Calculated properties

Compound & Method & Remark & Result \\
\hline
Pnma HfSi(110) on P-4m2 Ga2AsP(001) [zincblende (100)] & r2SCAN+rVV10 with HSE06 band edges & this method failed a lab check: a barrier's change between two metals on one substrate & electron barrier 1.16 eV; hole barrier 0.60 eV \\
C2/c Ta$_{2}$O$_{5}$ (110)/P2$_{1}$/c La$_{2}$SiO$_{5}$ (100) heterostructure & r2SCAN+rVV10 with HSE06 band edges & - & valence offset (film less substrate) 0.03 eV; conduction offset (film less substrate) -1.52 eV \\
matlockite-type LaOBr (001)–Y (0001) interface & r2SCAN+rVV10 & - & spacing 2.41 Å \\
I4/mcm W$_{5}$Si$_{3}$ (101) on R$\bar{3}$c GaF$_{3}$ (01$\bar{1}$2) & r2SCAN+rVV10 & - & shortest distance across 2.08 Å; interface dipole -2.90 eV \\
Y5Si3 on ZnO(0001) & r2SCAN with HSE06 band edges & this method failed its lab check & electron barrier -0.23 eV; hole barrier 2.73 eV \\
TiN on H-terminated diamond (001) & r2SCAN with HSE06 band edges & this method failed its lab check & electron barrier 4.33 eV; hole barrier 0.96 eV \\
Ti5Si3 on AlSb(110) & r2SCAN with HSE06 band edges & this method failed a lab check: a barrier's change between two contacts on one III–V crystal; this method failed a lab check: a barrier's change between two nitrides or other such compounds on Si or Ge & electron barrier 0.87 eV; hole barrier 0.71 eV \\
P63/mmc MoTe2(0001) on F-43m InP(100) & r2SCAN+rVV10 with HSE06 band edges & - & valence offset (film less substrate) -0.25 eV; conduction offset (film less substrate) -0.42 eV \\